Calculated properties

Task: estimate the HSE result for CdZn₃Se₄ (space group Pmm2).
Answer: energy of formation -0.84 eV/atom

Task: estimate the r²SCAN result for In₅P₄As (space group I-4m2).
Answer: energy of formation -0.38 eV/atom

Q: What does r²SCAN give for HfNiP (space group P-6m2)?
A: The energy of formation is -1.17 eV/atom.

Task: estimate the rVV10 result for TiS2Br2 (space group C2/m).
Answer: energy of formation -1.19 eV/atom

Q: What does LDA give for Ca₃Sn₂PbSe₆ (space group C2/m)?
A: The energy of formation is -1.36 eV/atom.

Q: What does GGA-PBEsol give for Na₃SbS₂Se₂ (space group Fmm2)?
A: The energy of formation is -0.75 eV/atom.

Q: What does GGA-PBEsol give for CdAl₂Se₄ (space group P-42m)?
A: The energy of formation is -0.76 eV/atom.

Q: What does HSE give for GaBiS₂ (space group P2/c) (remark: doubtful: it includes the strain energy of another functional's geometry)?
A: The energy of formation is -0.48 eV/atom.

Q: What does RPA@r2SCAN give for ZrTiSn₂C₄ (space group P3m1)?
A: The energy of formation is 0.27 eV/atom.

Task: estimate the rev-vdW-DF2 result for HfZr₂S₃Se₃ (space group P3m1) (remark: doubtful: it includes the strain energy of another functional's geometry).
Answer: energy of formation -1.54 eV/atom

Task: estimate the PET-OMat-S (machine-learned potential) result for V₂CN (space group P-6m2).
Answer: energy of formation -0.76 eV/atom

Task: estimate the MACE-MPA-0 (machine-learned potential) result for Sr₂Li₃Al₄Si (space group P-4m2).
Answer: energy of formation -0.14 eV/atom